Formula, System, Functional, Remark, "E_t − E_v (+2/+1), 4H-SiC [eV]", "E_t − E_v (+1/0), 4H-SiC [eV]"
a Si vacancy near the interface of nitrided SiO2 on the polar faces of 4H-SiC, "5.8 Å into the 4H-SiC from interface 1, the Si face, (0001), of 4H-SiC against nitrided SiO2, at a site bonded to 4 C", HISS, one site in one model; the defect moves or rebonds away from this site; includes a wider rearrangement of the stack; the same calculation in HSE06 missed its lab check, 1.52, 2.27